First-principles data

Crystal	System	Method	Remark	Result
AbC CbA-stacked SnSSe/ZrS2 heterobilayer with SnSSe on top, ordered Se-Sn-S from the bottom	sites lettered from the bottom, anions in capitals, strained to a common lattice	LDA	not checked against measurements	energy relative to AbC AcB stacking 71.19 meV per unit cell; interlayer spacing between the facing atomic planes 3.444 Å; electrostatic potential step (vacuum above minus below) -138.1 mV
HfSSe monolayer (Se-Hf-S from the bottom) on SnS2, the upper layer displaced by 5/12 of the long diagonal of the cell relative to AbC CbA stacking	sites lettered from the bottom, anions in capitals, strained to a common lattice, AbC AcB is at 1/3	r²SCAN+rVV10	not checked against measurements	energy relative to AbC AcB stacking 6.51 meV per unit cell; interlayer spacing between the facing atomic planes 3.208 Å; electrostatic potential step (vacuum above minus below) 85.7 mV
an antiparallel bilayer of MgCl2 on SnS2 in AbC BaC stacking	sites lettered from the bottom, anions in capitals, strained to a common lattice	optB86b-vdW	not checked against measurements	energy relative to AbC AcB stacking 0.34 meV per unit cell; interlayer spacing between the facing atomic planes 3.095 Å; electrostatic potential step (vacuum above minus below) 110.5 mV; interlayer shear mode of rigid layers 18.8 cm-1; interlayer breathing mode of rigid layers 38.2 cm-1
bilayer of SnSSe (S-Sn-Se from the bottom) midway between AbC AcB and AbC BaC stacking	sites lettered from the bottom, anions in capitals	HSE06-D3(BJ) on r²SCAN+rVV10 geometries	not checked against measurements; sensitive to the layer spacing, which this method didn't relax	energy relative to AbC AcB stacking 22.76 meV per unit cell
bilayer of PtSSe (Se-Pt-S from the bottom) on PtSSe (S-Pt-Se from the bottom) in AbC CbA stacking	sites lettered from the bottom, anions in capitals	optB86b-vdW	not checked against measurements; sensitive to the choice of valence shells	energy relative to AbC AcB stacking 103.93 meV per unit cell; interlayer spacing between the facing atomic planes 3.783 Å
a bilayer of BiTeCl (Cl-Bi-Te from the bottom) on BiTeCl (Te-Bi-Cl from the bottom) midway between AbC AcB and AbC BaC stacking	sites lettered from the bottom, anions in capitals	HSE06-D3(BJ) on r²SCAN+rVV10 geometries	not checked against measurements; sensitive to the layer spacing, which this method didn't relax	energy relative to AbC AcB stacking 33.93 meV per unit cell
antiparallel bilayer of CdI2-type PbCl2 in AbC CbA stacking	sites lettered from the bottom, anions in capitals	LDA	not checked against measurements	energy relative to AbC AcB stacking 81.57 meV per unit cell; interlayer spacing between the facing atomic planes 3.514 Å
antiparallel ZnBr2/ZrS2 heterobilayer (CdI2-type ZnBr2 on top) in AbC BaC stacking	sites lettered from the bottom, anions in capitals, strained to a common lattice	optB86b-vdW	not checked against measurements; sensitive to the choice of valence shells	energy relative to AbC AcB stacking 10.84 meV per unit cell; interlayer spacing between the facing atomic planes 3.163 Å